First-principles data

Calculations on an O atom (neighbours Ga at 1.94 Å (which has 5 O), In at 2.08 Å (4 O), In at 2.19 Å (6 O); 3.5 Å from the defect) at an O vacancy (charge 0; the missing O was bonded to 2 In and 2 Ga; nearest metals Ga at 1.7 Å, In at 1.8 Å, In at 2.4 Å, Ga at 2.5 Å and In at 3.3 Å) in amorphous InGaZnO4 of low density (5.53 g/cm³) with r2SCAN with a full core hole (remark: such values missed their lab check; a learned potential made the glass) yield an O K-edge XAS onset shift vs. the same atom in the defect-free structure of -0.23 eV and an O K-edge NEXAFS centroid shift referenced to the same atom without the defect of 0.22 eV.